DFT results

Task: estimate the revPBE result for WGeSi(100) in C2/m, monoclinic (film 8.3 angstroms in thickness) (remark: doubtful: it includes the strain energy of another functional's geometry).
Answer: surface energy 1.74 J/m2

Task: estimate the DFT (r2SCAN) result for a Ga-for-Ge substitution (Ga_Ge) in A15 niobium-germanium (25% Ga doping).
Answer: lattice constant a 5.148 Å, mean distance from the doped site to its 12 nearest neighbours 2.894 Å and change in volume per atom 0.179 %

Q: What does DFT (r2SCAN) give for Zr2TaNbN4 in Pmm2, orthorhombic?
A: The lattice constant a is 3.065 Å, the lattice constant b is 5.533 Å and the lattice constant c is 5.332 Å.

Q: What does PBE0@PBE give for a two-dimensional crystal of WO2 (tungsten dioxide) in P63/mmc, hexagonal (1 monolayer)?
A: The computed smallest direct gap is 3.314 eV.